1. ScBN2 in Amm2: rVV10 formation enthalpy -0.68 eV per atom
2. PbSnCdS3 in I4mm: PET-OMAD-S (machine-learned potential) formation enthalpy -0.50 eV per atom
3. SnPb2S2Te in Immm: PET-OMat-S (machine-learned potential) formation enthalpy -0.43 eV per atom
4. VTiTa2C4 in C2/m: DFT-r2SCAN (remark: doubtful: it includes the strain energy of another functional's geometry) formation enthalpy -0.77 eV per atom
5. ordered Sn0.5Ge0.5SSe, two-dimensional crystal: rSCAN (remark: doubtful: it includes the strain energy of another functional's geometry) formation enthalpy -0.29 eV per atom
6. SiC (silicon carbide) in P6_3/mmc: PET-OMat-S (machine-learned potential) (remark: doubtful: it includes the strain energy of another functional's geometry) formation enthalpy 0.26 eV per atom; vs measured: SiC (phase not stated): formation enthalpy = -15 kcal/mol (298 K)
7. HfBaPCl in R3m: DFT-PBE (remark: doubtful: it includes the strain energy of another functional's geometry) formation enthalpy -1.16 eV per atom
8. CrWO6 in Pm: r²SCAN+rVV10 formation enthalpy -1.91 eV per atom
9. CdNi3Ge4O8 in Pm: PW91 (remark: not the ground state; doubtful: it includes the strain energy of another functional's geometry) formation enthalpy -0.85 eV per atom
10. SnSi2C3 in P3m1: r²SCAN+rVV10 formation enthalpy 0.55 eV per atom
11. Be4SeTe3 in P-4m2: DFT-PBEsol formation enthalpy -0.44 eV per atom
12. MoPF in P-6m2: rev-vdW-DF2 formation enthalpy -0.65 eV per atom
13. Fe3Pr4Sb8 in I-42m: DFT-PBE formation enthalpy -0.61 eV per atom
14. ordered AlP0.5Sb0.5 in R-3m: SCAN (remark: doubtful: it includes the strain energy of another functional's geometry) formation enthalpy -0.16 eV per atom
15. Ti3WO8 in C2/m: DFT-r2SCAN formation enthalpy -3.01 eV per atom
16. LaTaO4 (lanthanum tantalate) in P-4m2: DFT-PBEsol formation enthalpy -3.02 eV per atom